Computed values

(2×2) phase of fcc-site O on Ir(111) at 1/4 ML coverage, surface Ir atom (bonded to 9 Ir, and to I of the adsorbate; 1.2 Å below the adsorbate-free surface's top heavy atom) beside intact adsorbed SiH2I2, adsorption density 0.98 nm⁻² by PBEsol ΔSCF on r2SCAN+rVV10 geometries (remark: its lab check passed, but had no case like this; at best metastable, as a reacted form is lower) → Ir 4f7/2 binding energy (referenced to the Fermi level, calibrated to one measured line) 60.41 eV, Ir 4f7/2 binding energy shift relative to the substrate peak -0.39 eV